We ran PBEsol on RuCo2Cu4Au2 [Immm] (remark: doubtful: the cell and its end members may not have kept one structure) and found that its energy relative to the composition-weighted average of RuCu₄Au₄ and RuCo₄Cu₄ in their I4/mmm forms is 64.73 meV atom⁻¹.